Au12 Re3 Ta8 W1 [Pm] by r2SCAN meta-GGA → shear modulus 47 GPa, modulus of elasticity in tension 131 GPa
As2 Ga1 Si5 Sr1 Zn1 [P-3m1] by r2SCAN meta-GGA → formation energy per atom -0.36 eV atom⁻¹
orthorhombic Gd2TiO5 by r2SCAN meta-GGA → crystal density 6.60 g/cm^3, ΔE vs. competing phases -33 meV per atom, cohesive energy per atom 7.03 eV atom⁻¹
CuZnSe2 [I-42d] by r2SCAN meta-GGA → magnetization M 0.00 μB per atom